Formula, Symmetry, Functional, Total magnetic moment per atom [Bohr magnetons per atom]
Mn2VGe, "P4/mmm, no. 123", OFR2, 0.25